DFT results

tetragonal ZrNi2Sb2 (I4/mmm, no. 139)
functional: DFT-HSE06
calculated band gap: 0.0 eV

Cu5Al2 (I4/mmm), at 2.5 GPa
functional: DFT-r2SCAN
density of states within about 0.2 eV of the Fermi energy: 0.242 states/eV per atom

monoclinic Li6H2ClF3 (Cm, no. 8)
functional: r2SCAN-L
remark: doubtful: it includes the strain energy of another functional's geometry
formation energy: -1.9 eV/atom

tetragonal CrPt2Ag (P4/mmm, no. 123)
functional: DFT-HSE06
formation energy: -0.3 eV/atom

GdPdAl (Pnma)
functional: v2-sregTM
magnetic moment per atom: 2.4 Bohr magnetons per atom

tetragonal Sr4CaCd (P4/mmm, no. 123)
functional: DFT-HSE06
density of states within about 0.2 eV of the Fermi energy: 0.961 states/eV per atom
G_Hill: 7.94 GPa
Young's modulus (Voigt–Reuss–Hill average): 20.23 GPa
second-order elastic constant C11: 27.08 GPa
second-order elastic constant C12: 7.04 GPa
second-order elastic constant C13: 12.47 GPa

orthorhombic Ta3W3Ru2 (Immm, no. 71)
functional: MACE-MPA-0 (machine-learned potential)
bulk modulus: 281 GPa

triclinic Rb2PbHfSe4 (P-1, no. 2), ordered variant in P2/m
functional: AM05
calculated band gap: 0.6 eV